DFT results

According to WC, Co6 Ta1 Ti1 (P4/mmm, No. 123) ((100) in-plane biaxial strain of +4.5%, no out-of-plane cell relaxation) has a magnetization M of 0.57 μ_B/atom. At the GGA-PBE level, Co3Pt2Mn2 (I4/mmm) shows a magnetization M of 0.74 μ_B/atom. According to r2SCAN meta-GGA, Co1 Hf1 Ir1 Si2 (Cmme, No. 67) has a magnetization M of 0.09 μ_B/atom. Experiment gives Co1 Mn1 Sb1 (Fm-3m superstructure of C1b) a saturation moment per atom of 1.27 μB (stoichiometric bulk sample). At the GGA-PBEsol level, Co1 Mn1 Sb1 (I-4m2, No. 119) (remark: not the ground state) shows a magnetization M of 0.00 μ_B/atom. At the HSE06 hybrid DFT level, Co1 Hf1 La2 O6 (Fm-3m, No. 225) (same cell size and shape as La2CoTiO6) shows a magnetization M of 0.09 μ_B/atom. According to PW91, Fe1 La2 O6 Ti1 (P4/mmm, No. 123) has a magnetization M of 0.33 μ_B/atom. At the DFT-LDA level, Ni4TiSiO8 (F-43m) shows a magnetization M of 0.57 μ_B/atom. At the HSE06 hybrid DFT level, Cu1 Fe1 Hf2 O6 (R3, No. 146) shows a magnetization M of 0.50 μ_B/atom. According to AM05, HfCrSb2 (P-3m1) (remark: not the ground state) has a magnetization M of 0.69 μ_B/atom. At the PBEsol+D3(BJ) level, Cu1 Ge1 In2 O6 (P-6m2, No. 187) ((11-20) plane strained biaxially by +3%) shows a magnetization M of 0.10 μ_B/atom. At the GGA-PBEsol level, Fe1 K1 S1 Se1 (Cc, No. 9) ((001) in-plane biaxial strain of +3.6%, no out-of-plane cell relaxation) (remark: not the ground state) shows a magnetization M of 0.68 μ_B/atom. According to HSE06 hybrid DFT, an atomically thin sheet of cobaltous bromide (CoBr2) (biaxial strain ε∥ = +3%) has a magnetization M of 1.00 μ_B/atom. At the GGA-PBEsol level, Fe1 La2 Na1 O6 (R-3, No. 148) ((11-20) plane strained biaxially by +2%) shows a magnetization M of 0.30 μ_B/atom. According to TPSS, cubic rubidium trifluoromanganate ((001) plane strained biaxially by +2%) has a magnetization M of 0.00 μ_B/atom. According to rev-vdW-DF2, Bi2 Mn1 Se2 Te2 (R3m, No. 160) ((0001) plane strained biaxially by -1%) has a magnetization M of 0.71 μ_B/atom. At the HSE06 hybrid DFT level, Fe1 Nb1 O6 Pb2 (Fm-3m, No. 225) ((111)-layered antiferromagnetic order) shows a magnetization M of 0.00 μ_B/atom.